Simulation summary

We ran HSE06-D3(BJ)//r²SCAN+rVV10 on the reaction Zr(DME)* + 4 F* → Zr vacancy + ZrF4(DME)(g) (DME = 1,2-dimethoxyethane) at a top Zr atom (originally bonded to 6 F; already out on the surface, 6.4 Å from its lattice site) on fluorinated monoclinic ZrO2(-111), with 18.0 F per nm² (in a rebuilt form of the surface, 1.33 nm² cell) (remark: not checked against measurements; includes a rearrangement of the surface; the surface has many rebuilt forms, and lower ones may exist; the surface is metastable, as it has a lower form) and found that its energy required for desorption of the etch product is 3.39 eV.
We ran DD-r²SCAN + one-dimensional multiphonon theory with HSE06 coupling on Al on Si's site next to interstitial F in alpha-quartz SiO2 [P3221] (net spin 1 μB at charge +1 and 0 μB at charge 0) (remark: the same atoms are lower as another defect; the carrier changes its orbital on the way; from an extrapolated curve; near or past the s-wave limit, so it only shows fast capture; such values missed their lab check badly, and real capture can be far faster) and found that its σ_p(T = 300 K) for direct multiphonon capture of a hole at a defect of charge 0 is 1.1e-14 cm².